Computed values

crystal; space group; functional; electron mass (in the ab plane) [m_e]; electron mass (along c) [m_e]
Rb2GeF6; P-3m1; r2SCAN; 0.61; 0.65
Na2BaP2O7; R32; r2SCAN; 0.57; 0.70